compound, space group, method, hole mass (harmonic mean over directions) [m_e], energy of mixing from BeCd3Se4 and BeCd3Te4 in the P-43m structure [meV/atom]
BeCd3TeSe3, R3m, r2SCAN-L, 0.359, 12.26